- K2CuNbSe4 [No. 70]: r2SCAN+rVV10 and r2SCAN polaron effective mass m*p (electron) 3.4 m_e